Computed values

At the r2SCAN level, monoclinic Rb3K2AgF6 (C2/m) shows a valence-band separation E_v1 − E_v2 of 0.00 eV.
According to r2SCAN+rVV10, trigonal BiInSnBr6 (P-31c) has a valence-band separation E_v1 − E_v2 of 0.77 eV.
At the r2SCAN+rVV10 level, rhombohedral CsTl2BiI6 (R3) shows an average volume per atom of 48.8 Å³ per atom.
At the HSE06 level, monoclinic FrCu2BrCl2 (P21/m) shows a theoretical minimum direct energy gap of 3.27 eV, a theoretical E_g (with SOC) of 3.25 eV and a theoretical minimum direct band gap with spin-orbit coupling of 3.25 eV.
At the r2SCAN level, monoclinic Sr3Au4Al7 (C2/m) shows a formation energy per atom of -0.55 eV/atom.
According to r2SCAN, hexagonal CeHPo (P-6m2) has a formation energy per atom of -1.19 eV/atom.
At the r2SCAN level, cubic ScPdAgIn (F-43m) shows a scandium 3d occupation number per atom of 1.8, a Sc 3d-band center vs. E_F (occupied states) of -2.20 eV, a palladium 4d occupation number per atom of 9.3, a Pd 4d-band center vs. E_F (occupied states) of -3.21 eV, a silver 4d occupation number per atom of 9.7 and an Ag 4d-band center vs. E_F (occupied states) of -5.55 eV.
At the r2SCAN level, monoclinic Mg4Cu2In5 (P2/m) shows an ε_2 at 3 eV excluding the intraband (Drude) term of 7.1 and an ε_2 at 5 eV excluding the intraband (Drude) term of 2.0.
According to r2SCAN, orthorhombic Y3AlSi3 (Cmcm) has a ρλ along the worst axis of 30.1 ×10⁻¹⁶ Ω m².
According to r2SCAN, monoclinic BaP2TeO8 (C2/m) has an elastic modulus c46 of -14.4 GPa.
According to r2SCAN, monoclinic NaGd2OsO6 (P21/c) has a modulus of the Gd atomic spin moment with SO coupling of 6.81 Bohr magnetons and a modulus of the Os atomic spin moment with SO coupling of 1.32 Bohr magnetons.
At the r2SCAN+rVV10 level, tetragonal LaNiBi2 (P4/nmm) shows an orbital-resolved DOS at E_F for La 5d (eV⁻¹ per La atom) of 0.62, an orbital-resolved DOS at E_F for La 4f (eV⁻¹ per La atom) of 0.12, an orbital-resolved DOS at E_F for Ni 3d (eV⁻¹ per Ni atom) of 1.09, an orbital-resolved DOS at E_F for Bi 6s (eV⁻¹ per Bi atom) of 0.023 and an orbital-resolved DOS at E_F for Bi 6p (eV⁻¹ per Bi atom) of 0.47.